According to r²SCAN+U, NiMnO2 (Pmmn) has a magnetic moment of 0.0 μB/atom. At the rev-vdW-DF2 level, rhombohedral sodium calcium fluoride NaCa₃F₆ (R3̄m, rhombohedral) shows a magnetic moment of 0.0 μB/atom. At the HSE06 level, tetragonal thallium aluminum oxide TlAlO₂ (I4̄2d, tetragonal) shows a magnetic moment of 0.0 μB/atom. According to r²SCAN, SrCaPb2S4 (P4mm) has a magnetic moment of 0.0 μB/atom. At the r²SCAN level, tetragonal strontium copper scandium oxide Sr₂CuScO₄ (P4/mmm, tetragonal) shows a magnetic moment of 0.0 μB/atom. At the r²SCAN+rVV10 level, orthorhombic Cs₂GeO₃ (Cmcm, orthorhombic) shows a magnetic moment of 0.0 μB/atom. According to r²SCAN+rVV10, orthorhombic sodium silver telluride NaAg₃Te₄ (Pnma, orthorhombic) has a magnetic moment of 0.0 μB/atom. According to r²SCAN, SrBiO3 (R3) has a magnetic moment of 0.0 μB/atom.